1. monoclinic Ba2 Br1 C1 I1 N2 (space group No. 8): HSE06 theoretical widest gap in the density of states around E_F 5.066 eV, theoretical energy gap between occupied and unoccupied states 5.066 eV